As dangling bond (backed by one Al, one Ga and one In) near the interface of Al$_{2}$O$_{3}$ on As-terminated In$_{0.5}$Ga$_{0.5}$As(001), 1.1 Å into the In0.5Ga0.5As from interface 1, the upper As-terminated (001) face of In0.5Ga0.5As against Al2O3, total charge -1, reaction: As-H + H in a bond of the channel → bare As + H2 / HSE06 hybrid DFT (remark: one path at one site in one model; the bonds that change differ from those named; the H2 is bound to the site; not checked against measurements) / energy of the initial state relative to the neutral dangling bond alone, H2 in the gas and an electron at the conduction edge of In0.5Ga0.5As -0.55 eV / energy of the transition state relative to the neutral dangling bond alone, H2 in the gas and an electron at the conduction edge of In0.5Ga0.5As 0.60 eV